crystal & symmetry & case & theory & N(E) within ~0.4 eV of EF [states/eV per atom] \\
\hline
Ca2YCu4Ge4 & C2/m & Hf substituting for Ca, 1 in 6 & DFT-HSE06 & 0.276 \\